Simulation summary

We ran r²SCAN on a neutral Si vacancy defect (Vac_Si) in MnCo2Si (P4/mmm, tetragonal) (32-atom cell) and found that its near-Fermi-level density of states (DOS, window half-width ≈ 0.4 eV) is 0.493 states/eV per atom, its net μ_spin per cell is 36.06 μB and its maximum local spin moment is 3.097 μB.
When Na on the Ag site (Na_Ag) in AgAuGa2Se4 (I-4, tetragonal) (1 in 5) is calculated with HSE06, the calculated widest DOS gap near the Fermi level EF is 1.031 eV and the calculated energy gap between occupied and unoccupied states is 1.031 eV.
We ran PBEsol on the (101) surface of SrFe2P2 (I4/mmm) (10.7 Å film) and found that its near-Fermi-level density of states (DOS, window half-width ≈ 0.2 eV) is 0.714 states/eV per atom, its spin polarization P close to the Fermi level is -38.03 % and its maximum local spin moment is 1.595 μB.
We ran TASK on MgSeO4 (I-4, tetragonal) and found that its calculated widest DOS gap near the Fermi level EF is 6.399 eV and its calculated energy gap between occupied and unoccupied states is 6.399 eV.
We ran r²SCAN on PbSi2C3 (P3m1, trigonal) and found that its unit-cell edge length a is 3.286 Å and its unit-cell parameter c is 16.41 Å.
We ran HSE06 on a neutral Se vacancy in Sc3Se (Pnma) (32-atom cell) and found that its near-Fermi-level density of states (DOS, window half-width ≈ 0.4 eV) is 0.720 states/eV per atom.
We ran r²SCAN on Cl on the Br site (Cl_Br) in Cs2TlTiBr6 (I4/mmm, tetragonal) (1 in 18) and found that its net μ_spin per cell is 3 μB and its maximum local spin moment is 0.948 μB.
When Zr2NiP2 (10-10) (P63/mmc, hexagonal) (6.5 Å film) is calculated with HSE06 (remark: doubtful), the near-Fermi-level density of states (DOS, window half-width ≈ 0.2 eV) is 0.316 states/eV per atom.
When Bi on the Sb site (Bi_Sb) in GaAl2P2Sb (Imm2, orthorhombic) (1 in 5) is calculated with LDA (remark: doubtful: it includes the strain energy of another functional's geometry), the substitution energy E_sub is 0.6 eV.
We ran HSE06 on Al substituting for Pb (site 2 of 4) in Pb4SnSe4Te (Cm) (1 in 12) (remark: doubtful: it includes the strain energy of another functional's geometry) and found that its substitution energy E_sub is 0.7 eV.
When a neutral P-on-As antisite defect (P_As) in InGaPAs (P-4m2, tetragonal) (32-atom cell, from the pure elements) is calculated with PET-OMat-S (machine-learned potential), the formation energy is -0.1 eV.
When Sr3In2Sn2 (010) (Immm, orthorhombic) (9.8 Å film) is calculated with HSE06, the near-Fermi-level density of states (DOS, window half-width ≈ 0.2 eV) is 0.431 states/eV per atom.
When a neutral native Mn interstitial (Mn_i) in Rb2Mn3S4 (C2/m, monoclinic) (36-atom cell) is calculated with r²SCAN (remark: not the ground state), the net μ_spin per cell is 63 μB and the maximum local spin moment is 4.369 μB.
When LaRhPdSbAs (P4/nmm, tetragonal) is calculated with rev-vdW-DF2, the near-Fermi-level density of states (DOS, window half-width ≈ 0.4 eV) is 0.435 states/eV per atom.
We ran r²SCAN on Nb on the Sn site (Nb_Sn) in BeSnPAs (I212121, orthorhombic) (1 in 8) and found that its net μ_spin per cell is 1 μB and its maximum local spin moment is 0.613 μB.
When P substituting for S (site 2 of 3) in V2Pt2S3Se5 (Cm) (1 in 6) is calculated with r2SCAN+rVV10, the net μ_spin per cell is 3 μB and the maximum local spin moment is 1.167 μB.
We ran HSE06 on a neutral O vacancy defect (Vac_O) in Y3CuO (Cmcm, orthorhombic) (30-atom cell) and found that its near-Fermi-level density of states (DOS, window half-width ≈ 0.4 eV) is 0.670 states/eV per atom.
When Lu on the Ti site (Lu_Ti) in TiCr2 (Fd-3m, cubic) (1 in 8) is calculated with r²SCAN, the near-Fermi-level density of states (DOS, window half-width ≈ 0.4 eV) is 0.692 states/eV per atom.
We ran PET-MAD-S 1.6 (machine-learned potential) on Y2Sc5N7 (001) (C2/m, monoclinic) (14.3 Å film) and found that its E_surf is 1.9 J m⁻².
We ran SevenNet-l3i5 (machine-learned potential) on the (101) surface of Zr2BiO2 (I4/mmm) (10.6 Å film) and found that its E_surf is 0.8 J m⁻².
When Mg3SnSTe2Se (Cm, monoclinic) is calculated with HSE06, the volume per atom is 25 A^3/atom.
When In2BPAs2 (Imm2, orthorhombic) is calculated with SevenNet-0 (machine-learned potential) (remark: doubtful: it relaxed to a cell whose proportions differ from the given one's by over 8%), the ΔEf is 0.1 eV per atom.
We ran LDA on YNi4Sn6 (I-42m, tetragonal) and found that its near-Fermi-level density of states (DOS, window half-width ≈ 0.4 eV) is 0.570 states/eV per atom.
When a (0001) film of Sc4Ir2Si (about 15 Å thick (on the ordered crystal's own axes), with Ti for the outermost Sc) is calculated with HSE06 (remark: doubtful), the work function is 3.1 eV.